Computed values

HSE gives interstitial H near the interface of Hf0.5Zr0.5O2/SiO2 on Si(001) (0.6 Å into the amorphous SiO2 from interface 2, the first interface of SiO2 with Hf0.5Zr0.5O2, bonded to 1 O at charge +1, bonded to 1 Hf at charge -1) (remark: one site in one model; its depth differs with its charge) a total spin magnetization in charge state -1 of 0.00 μB, a shortest bond distance from the H atom, to a neighbouring Hf, charge state -1 of 1.820 Å and an IAO partial charge on H (charge state -1) of -0.28 e.
r²SCAN gives a bismuth substitutional next to a zinc substitutional in diamond cubic Si [No. 227] (lowest-energy structure taken separately for each charge) a lowest eigenvalue of the elastic dipole tensor in charge state 0 (positive for lattice expansion) of 5.5 eV, a median of the three elastic dipole tensor eigenvalues for the defect with charge 0 (positive when the crystal tends to expand) of 11.4 eV and a highest principal component of the elastic dipole tensor, P_max (charge state 0, positive for expansion of the host) of 12.8 eV.